Relaxed structures from a DFT study of interstitial Cu at the As core of the 30° Shockley partial in AlAs (F-43m)

They can include metastable forms and reference structures, such as a clean host or a free molecule. Learned potentials proposed many of the starting structures, and made any amorphous part.

The defect in the dipole's cell (Al288As288Cu, charge +3), relaxed in r2SCAN:
577
Lattice="21.4726 -19.6914 0.9582 20.3661 19.6914 -0.876 0 0 16.0645" pbc="T T T"
As 12.519 9.412 -0.375
Al 14.856 10.224 -0.26
Al 28.769 10.232 -0.316
As 17.222 6.137 -0.204
As 24.186 6.129 -0.17
Al 19.546 6.948 -0.171
Al 26.491 6.952 -0.224
As 19.517 9.405 -0.19
As 26.466 9.403 -0.234
Al 21.837 10.219 -0.184
As 14.879 12.691 -0.242
As 21.837 12.677 -0.154
Al 17.215 13.503 -0.166
Al 24.151 13.491 -0.183
As 21.946 2.851 -0.085
Al 17.293 3.683 -0.134
Al 24.25 3.676 -0.107
As 17.275 15.966 -0.085
As 24.172 15.951 -0.11
Al 19.611 16.799 -0.058
Al 15.246 0.41 0.04
Al 22.072 0.397 0.041
As 13.001 -0.467 0.125
Al 26.908 -2.876 0.239
Al 13.021 -2.931 0.278
As 29.342 -6.961 0.388
As 31.69 -3.612 0.385
Al 10.747 -6.313 0.459
Al 31.67 -6.106 0.48
As 10.783 -3.902 0.464
As 8.405 -7.019 0.587
Al 6.105 -2.912 0.702
Al 34.049 -2.86 0.802
As 6.15 -0.437 0.84
Al 3.911 0.433 0.945
As 41.265 -0.426 1.041
Al 38.969 0.413 1.095
As 34.251 -0.398 1.163
As 4.239 2.878 1.198
Al 6.595 3.672 1.267
As 6.663 6.135 1.358
Al 34.578 3.776 1.459
As 34.594 6.212 1.501
Al 9.007 6.933 1.55
Al 11.353 10.254 1.608
As 9.604 -0.623 1.748
As 11.448 2.813 1.665
As 32.262 3.04 1.663
As 13.713 6.133 1.708
Al 29.951 7.011 1.658
As 29.943 9.451 1.673
Al 13.773 3.674 1.786
Al 27.703 3.697 1.844
As 20.71 6.129 1.846
As 27.662 6.149 1.777
Al 23.025 6.946 1.838
Al 16.046 6.951 1.789
As 16.026 9.412 1.761
As 22.995 9.401 1.821
Al 18.356 10.224 1.815
Al 25.307 10.215 1.782
As 18.367 12.686 1.844
As 25.301 12.67 1.809
As 18.463 2.857 1.896
As 25.416 2.855 1.907
Al 20.779 3.674 1.911
Al 20.691 13.502 1.863
As 20.739 15.964 1.943
Al 23.06 16.794 1.923
As 30.125 -0.429 2.027
Al 25.558 0.403 2.029
As 16.313 -0.42 2.103
As 23.261 -0.427 2.052
Al 11.793 0.396 2.051
Al 18.617 0.405 2.061
Al 32.267 0.67 2.102
As 18.764 -16.819 2.188
Al 21.083 -15.988 2.154
As 21.142 -13.53 2.236
Al 23.461 -12.707 2.24
Al 21.142 -6.15 2.25
As 21.084 -3.695 2.184
Al 16.444 -2.876 2.21
Al 23.398 -2.881 2.191
Al 16.541 -12.68 2.296
As 16.537 -10.231 2.325
As 23.492 -10.249 2.278
Al 18.85 -9.418 2.28
Al 25.814 -9.429 2.317
As 18.827 -6.964 2.265
As 25.815 -6.97 2.298
Al 14.185 -6.168 2.346
As 14.145 -3.71 2.305
As 28.106 -3.693 2.285
Al 30.432 -2.868 2.336
Al 28.142 -6.158 2.371
Al 9.568 -3.025 2.39
As 30.5 -10.284 2.468
Al 11.897 -9.449 2.458
As 11.884 -7.004 2.491
As 32.843 -6.957 2.516
Al 7.243 -6.216 2.607
Al 35.188 -6.176 2.716
As 7.258 -3.764 2.659
Al 7.509 0.4 2.718
As 35.243 -3.708 2.794
Al 37.601 -2.899 2.889
As 2.833 -0.43 2.958
Al 0.543 0.414 3.011
As 37.82 -0.439 3.088
Al 35.549 0.408 3.15
As 7.833 2.813 3.259
As 35.686 2.871 3.423
Al 33.439 7.007 3.531
Al 10.201 3.579 3.606
As 10.193 6.063 3.583
As 12.518 9.412 3.639
Al 31.108 3.844 3.682
As 31.108 6.263 3.663
Al 12.523 6.938 3.689
Al 28.781 10.241 3.698
As 14.951 2.851 3.832
As 28.871 2.873 3.846
As 17.216 6.129 3.811
As 24.193 6.133 3.845
Al 19.542 6.946 3.846
Al 26.498 6.962 3.79
As 19.517 9.405 3.825
As 26.473 9.414 3.781
Al 14.856 10.227 3.758
Al 21.839 10.222 3.832
As 14.873 12.695 3.779
Al 24.164 13.5 3.832
As 21.952 2.853 3.929
Al 17.284 3.671 3.885
Al 24.253 3.678 3.908
As 21.847 12.683 3.861
Al 17.209 13.502 3.854
As 17.261 15.965 3.941
As 24.215 15.966 3.903
Al 28.961 0.413 4.025
Al 19.595 16.795 3.963
As 19.805 -0.423 4.062
As 26.689 -0.433 4.072
Al 15.093 0.402 4.077
Al 22.103 0.401 4.051
As 22.224 -16.817 4.159
Al 17.628 -15.981 4.213
Al 24.555 -15.995 4.167
Al 26.915 -12.684 4.249
As 17.614 -3.699 4.213
As 24.579 -3.702 4.221
Al 19.919 -2.877 4.184
As 12.754 -0.435 4.186
As 17.676 -13.524 4.289
As 24.612 -13.533 4.258
Al 19.992 -12.701 4.253
As 20.005 -10.243 4.285
As 26.995 -10.236 4.344
Al 15.381 -9.425 4.345
Al 22.322 -9.426 4.282
As 15.359 -6.976 4.338
As 22.309 -6.969 4.267
Al 17.667 -6.153 4.275
Al 24.63 -6.159 4.293
Al 12.963 -2.891 4.298
Al 26.897 -2.883 4.261
As 13.073 -10.249 4.434
Al 29.334 -9.433 4.446
As 29.343 -6.958 4.403
As 31.703 -3.617 4.399
Al 10.692 -6.152 4.483
Al 31.675 -6.111 4.493
As 10.649 -3.661 4.495
As 8.398 -6.998 4.604
Al 6.173 -2.92 4.71
Al 34.073 -2.886 4.798
As 6.42 -0.446 4.787
Al 4.081 0.399 4.93
As 41.212 -0.43 5.076
Al 38.926 0.416 5.137
Al 32.236 0.671 5.088
As 34.378 -0.44 5.151
As 4.264 2.859 5.211
Al 6.609 3.64 5.244
As 6.637 6.145 5.322
Al 34.591 3.772 5.452
As 34.597 6.209 5.518
Al 9.023 6.956 5.524
As 32.284 3.019 5.646
Al 11.356 10.259 5.62
As 11.409 2.782 5.702
As 13.703 6.11 5.721
Al 29.948 7.017 5.692
As 29.941 9.456 5.696
Al 13.757 3.643 5.813
Al 27.698 3.7 5.842
As 27.659 6.152 5.794
Al 16.044 6.941 5.805
As 16.023 9.403 5.775
As 22.994 9.4 5.837
Al 18.355 10.219 5.83
Al 25.306 10.212 5.798
As 25.296 12.666 5.83
As 18.468 2.857 5.909
As 25.412 2.855 5.924
Al 20.783 3.674 5.925
As 20.711 6.129 5.86
Al 23.026 6.945 5.851
As 18.369 12.68 5.858
Al 20.694 13.501 5.876
Al 23.065 16.797 5.926
As 30.244 -0.39 6.017
Al 18.63 0.404 6.043
As 20.745 15.963 5.951
As 16.333 -0.426 6.055
As 23.248 -0.428 6.085
Al 25.541 0.403 6.068
As 18.753 -16.817 6.209
Al 21.074 -15.985 6.175
As 21.082 -3.695 6.207
Al 16.445 -2.882 6.209
Al 23.395 -2.882 6.212
As 21.141 -13.526 6.255
Al 16.543 -12.68 6.312
Al 23.457 -12.696 6.266
As 16.537 -10.231 6.347
As 23.491 -10.241 6.295
Al 18.85 -9.418 6.299
Al 25.814 -9.426 6.343
As 18.825 -6.964 6.288
As 25.82 -6.966 6.316
Al 14.19 -6.174 6.345
Al 21.14 -6.151 6.27
As 14.147 -3.718 6.282
As 28.121 -3.682 6.298
Al 30.448 -2.841 6.339
Al 11.671 0.38 6.267
Al 11.897 -9.453 6.442
As 11.886 -7.01 6.437
Al 28.149 -6.149 6.388
As 30.499 -10.273 6.486
As 32.84 -6.954 6.535
Al 7.238 -6.224 6.635
Al 9.54 -3.018 6.626
Al 35.185 -6.167 6.738
As 7.234 -3.775 6.715
As 35.229 -3.695 6.828
Al 37.586 -2.888 6.914
As 2.866 -0.425 6.909
Al 7.348 0.365 6.931
Al 0.569 0.413 6.985
As 37.747 -0.422 7.13
Al 35.465 0.461 7.221
As 9.547 -0.604 7.254
As 7.813 2.816 7.335
Cu 7.781 5.317 7.33
As 35.669 2.903 7.449
Al 33.434 7.015 7.545
As 10.188 6.075 7.626
Al 10.223 3.568 7.664
Al 31.109 3.765 7.681
As 31.123 6.207 7.673
Al 12.569 6.958 7.706
As 12.515 9.421 7.657
Al 28.769 10.234 7.716
As 14.976 2.851 7.847
As 17.222 6.137 7.828
Al 26.492 6.952 7.809
As 19.517 9.406 7.843
As 26.466 9.404 7.798
Al 14.862 10.226 7.773
Al 21.838 10.219 7.849
As 14.878 12.692 7.791
Al 24.151 13.491 7.85
As 21.946 2.851 7.947
As 28.854 2.888 7.856
Al 17.296 3.682 7.898
Al 24.25 3.676 7.926
As 24.186 6.13 7.862
Al 19.547 6.949 7.862
As 21.837 12.678 7.879
Al 17.216 13.503 7.866
As 17.275 15.966 7.947
As 24.171 15.952 7.923
Al 29.035 0.452 7.994
Al 19.612 16.799 7.975
As 19.766 -0.42 8.085
As 26.751 -0.422 8.074
Al 15.247 0.407 8.072
Al 22.072 0.397 8.073
As 22.231 -16.818 8.166
Al 17.624 -15.978 8.234
Al 24.559 -15.993 8.177
As 17.595 -3.693 8.232
As 24.588 -3.696 8.236
Al 19.905 -2.875 8.2
As 12.999 -0.468 8.156
As 17.676 -13.522 8.307
As 24.622 -13.535 8.267
Al 19.991 -12.7 8.272
Al 26.933 -12.702 8.328
As 20.007 -10.243 8.302
Al 22.324 -9.424 8.302
As 22.314 -6.967 8.283
Al 24.635 -6.154 8.309
Al 17.655 -6.149 8.293
Al 13.022 -2.933 8.309
Al 26.908 -2.876 8.272
As 27 -10.248 8.359
Al 15.37 -9.421 8.362
As 15.343 -6.967 8.357
As 29.342 -6.96 8.421
As 31.69 -3.613 8.418
As 13.053 -10.229 8.451
Al 29.332 -9.434 8.473
Al 10.747 -6.312 8.491
Al 31.671 -6.107 8.513
As 10.782 -3.899 8.496
As 8.405 -7.017 8.62
Al 6.103 -2.914 8.736
Al 34.049 -2.861 8.834
As 6.146 -0.431 8.882
Al 3.903 0.431 8.979
As 41.266 -0.427 9.075
Al 38.969 0.413 9.128
As 34.251 -0.398 9.195
As 4.232 2.878 9.232
Al 6.588 3.645 9.348
As 6.651 6.142 9.423
Al 34.578 3.776 9.492
As 34.594 6.212 9.533
Al 9.023 6.944 9.627
As 11.462 2.805 9.722
As 32.262 3.04 9.695
As 13.711 6.131 9.747
Al 29.951 7.011 9.69
As 29.943 9.452 9.705
Al 11.355 10.256 9.651
As 9.6 -0.621 9.784
Al 13.785 3.67 9.822
As 27.662 6.149 9.81
Al 16.05 6.952 9.822
As 16.026 9.413 9.795
Al 18.357 10.224 9.848
Al 25.307 10.216 9.815
As 25.301 12.671 9.842
As 18.463 2.857 9.929
As 25.416 2.855 9.939
Al 20.779 3.674 9.944
Al 27.703 3.697 9.876
As 20.71 6.129 9.878
Al 23.025 6.946 9.87
As 22.995 9.402 9.854
As 18.367 12.686 9.877
Al 20.692 13.503 9.896
As 20.74 15.965 9.976
Al 23.06 16.795 9.958
As 16.313 -0.42 10.136
As 23.261 -0.427 10.085
As 30.126 -0.43 10.059
Al 11.796 0.383 10.09
Al 18.617 0.405 10.093
Al 25.558 0.403 10.062
Al 32.267 0.67 10.135
As 18.763 -16.819 10.22
Al 21.082 -15.987 10.188
As 21.084 -3.695 10.216
Al 16.444 -2.877 10.242
Al 23.398 -2.881 10.224
As 21.144 -13.529 10.27
Al 16.541 -12.68 10.329
Al 23.463 -12.704 10.282
As 23.491 -10.247 10.311
Al 18.85 -9.418 10.313
As 18.827 -6.964 10.298
As 25.815 -6.973 10.331
Al 21.141 -6.15 10.283
As 14.145 -3.71 10.338
As 28.105 -3.694 10.317
As 16.536 -10.231 10.357
Al 25.813 -9.432 10.357
Al 14.185 -6.169 10.378
Al 28.142 -6.158 10.406
Al 9.567 -3.025 10.423
Al 30.432 -2.869 10.369
As 30.499 -10.279 10.504
Al 11.897 -9.449 10.49
As 11.884 -7.004 10.522
As 32.843 -6.957 10.55
Al 7.242 -6.214 10.64
Al 35.189 -6.176 10.75
As 7.256 -3.761 10.694
As 35.243 -3.708 10.826
Al 7.507 0.4 10.769
Al 37.601 -2.899 10.922
As 2.836 -0.43 10.996
Al 0.545 0.414 11.046
As 37.82 -0.439 11.12
Al 35.549 0.408 11.183
As 7.834 2.81 11.315
As 35.686 2.871 11.455
As 10.194 6.064 11.641
Al 33.439 7.007 11.563
Al 10.203 3.58 11.655
Al 31.108 3.844 11.714
As 31.108 6.263 11.695
Al 12.523 6.938 11.735
As 12.519 9.412 11.677
Al 28.781 10.241 11.73
As 17.215 6.129 11.845
Al 26.498 6.962 11.822
As 26.473 9.414 11.813
Al 14.856 10.227 11.793
As 14.873 12.695 11.812
As 14.953 2.851 11.87
As 28.871 2.873 11.878
Al 17.285 3.671 11.919
Al 24.253 3.678 11.94
As 24.193 6.132 11.877
Al 19.542 6.946 11.878
As 19.518 9.405 11.858
Al 21.839 10.222 11.865
As 21.848 12.684 11.893
Al 17.209 13.502 11.887
Al 24.165 13.503 11.865
As 24.218 15.968 11.936
As 21.952 2.853 11.962
As 17.261 15.965 11.973
Al 19.595 16.795 11.996
As 19.805 -0.423 12.095
As 26.689 -0.433 12.104
Al 15.092 0.401 12.111
Al 22.102 0.401 12.084
Al 28.961 0.413 12.057
As 22.223 -16.817 12.19
Al 17.628 -15.981 12.245
Al 24.553 -15.994 12.211
As 17.613 -3.699 12.246
Al 19.918 -2.877 12.216
As 12.755 -0.437 12.225
As 17.676 -13.523 12.321
As 24.621 -13.532 12.29
Al 19.992 -12.701 12.286
As 20.005 -10.243 12.318
Al 22.323 -9.426 12.318
As 22.309 -6.969 12.299
Al 17.667 -6.153 12.308
Al 24.631 -6.16 12.326
As 24.579 -3.702 12.253
Al 12.963 -2.892 12.331
Al 26.897 -2.883 12.293
Al 26.929 -12.693 12.407
As 26.998 -10.241 12.376
Al 15.381 -9.425 12.377
As 15.359 -6.975 12.37
As 29.344 -6.959 12.437
As 31.703 -3.617 12.432
As 13.073 -10.249 12.466
Al 29.336 -9.434 12.493
Al 10.692 -6.152 12.515
Al 31.675 -6.111 12.529
As 10.649 -3.662 12.527
As 8.398 -6.999 12.636
Al 6.176 -2.91 12.748
Al 34.073 -2.886 12.831
As 6.434 -0.442 12.842
Al 4.093 0.403 12.966
As 41.212 -0.43 13.109
Al 32.236 0.672 13.121
As 34.378 -0.44 13.183
Al 38.926 0.416 13.169
As 4.268 2.861 13.241
Al 6.614 3.663 13.311
As 6.672 6.129 13.407
Al 34.591 3.772 13.484
As 34.597 6.209 13.55
Al 9.012 6.932 13.605
As 11.406 2.781 13.746
As 32.284 3.02 13.679
Al 29.948 7.017 13.724
As 29.941 9.455 13.728
Al 11.353 10.256 13.662
Al 13.751 3.649 13.847
As 13.702 6.114 13.764
As 27.659 6.152 13.826
Al 16.039 6.941 13.839
As 16.023 9.403 13.809
Al 25.306 10.212 13.831
As 18.468 2.857 13.943
Al 27.698 3.7 13.874
As 20.711 6.129 13.892
Al 23.025 6.945 13.883
As 22.993 9.4 13.869
Al 18.354 10.219 13.863
As 18.369 12.681 13.89
As 25.295 12.665 13.862
Al 20.694 13.501 13.908
As 30.243 -0.39 14.049
As 25.412 2.855 13.956
Al 20.782 3.674 13.958
As 20.747 15.964 13.983
Al 23.067 16.8 13.959
As 16.333 -0.426 14.089
As 23.248 -0.428 14.117
Al 18.629 0.404 14.076
Al 25.541 0.403 14.1
As 18.753 -16.817 14.241
Al 21.074 -15.985 14.208
As 21.082 -3.695 14.239
Al 16.444 -2.881 14.241
Al 23.395 -2.882 14.243
As 21.142 -13.527 14.286
Al 16.542 -12.68 14.344
Al 23.461 -12.7 14.302
As 23.493 -10.242 14.327
Al 18.85 -9.418 14.332
As 18.825 -6.964 14.32
As 25.821 -6.966 14.347
Al 21.14 -6.151 14.302
As 14.146 -3.719 14.316
As 28.121 -3.681 14.33
Al 11.663 0.379 14.305
As 16.536 -10.23 14.379
Al 25.818 -9.427 14.379
Al 14.189 -6.174 14.378
Al 28.149 -6.149 14.421
Al 30.448 -2.84 14.372
As 30.502 -10.284 14.519
Al 11.897 -9.453 14.474
As 11.886 -7.01 14.469
As 32.841 -6.955 14.568
Al 7.237 -6.226 14.668
As 7.235 -3.779 14.747
Al 9.54 -3.021 14.66
Al 35.184 -6.167 14.772
As 35.229 -3.695 14.86
Al 37.586 -2.888 14.946
As 2.868 -0.423 14.941
Al 0.572 0.415 15.017
Al 7.372 0.428 14.984
As 37.747 -0.422 15.162
As 9.544 -0.614 15.282
Al 35.465 0.462 15.253
As 7.786 2.85 15.337
As 35.669 2.903 15.481
As 10.18 6.08 15.645
Al 33.434 7.015 15.577
Al 10.172 3.601 15.673
Al 31.109 3.765 15.713
As 31.123 6.207 15.705
Al 12.516 6.937 15.744
As 14.973 2.853 15.88
As 28.854 2.888 15.888
Al 29.034 0.453 16.026
As 19.766 -0.42 16.117
As 26.751 -0.421 16.106
As 22.233 -16.817 16.198
Al 24.562 -15.991 16.209
Al 19.905 -2.875 16.233
Al 17.624 -15.979 16.267
As 17.675 -13.522 16.339
As 24.631 -13.531 16.298
Al 19.991 -12.7 16.303
As 20.008 -10.243 16.334
Al 22.326 -9.425 16.333
As 22.315 -6.968 16.315
Al 24.635 -6.154 16.34
Al 17.655 -6.149 16.326
As 17.595 -3.693 16.264
As 24.588 -3.695 16.267
Al 26.962 -12.722 16.363
As 26.999 -10.256 16.391
Al 15.37 -9.421 16.395
As 15.343 -6.968 16.39
As 13.053 -10.228 16.483
Al 29.331 -9.438 16.501
